Calculated properties

At the r²SCAN level, La$_{4}$Ir$_{8}$P$_{7}$ (space group P2$_{1}$/m) shows a states at Fermi level with spin-orbit coupling of 0.34 per eV per atom and a cohesive energy with spin-orbit coupling of 5.89 eV/atom. At the r²SCAN level, Sc$_{3}$Ru$_{2}$PdGa$_{3}$ (space group P-62m) shows a wavelength (dip in reflectance) of 390 nm and a reflectance (dip in reflectance) of 47 %.